Computed values

With r²SCAN+rVV10 shifted to the HSE06 gap, we obtain for NaN2H6Br (space group C2/c) a threshold energy for direct absorption of 1 per micrometer of 5.45 eV, a theoretical optical absorption onset relative to Eg of 0.16 eV, a threshold energy for direct absorption of 10 per micrometer of 6.10 eV, an optical absorption coefficient for vertical transitions at a wavelength of 589 nm of 0.00 per μm and a η_max of an ideal 0.5 μm thick solar cell (direct transitions only) of 0.0 %. Calculations on PdSmAs (space group P63mc) with r2SCAN meta-GGA (remark: metallic, and in good metals electrons carry most of the heat) yield a Pugh's ratio B/G of 2.46, a longitudinal sound velocity of 4.30 km s⁻¹, a sound velocity vT (shear mode) of 2.21 km s⁻¹, a Debye sound velocity vD of 2.47 km s⁻¹, a Debye characteristic temperature of 268 K and a κ_min of 0.64 W/m-K.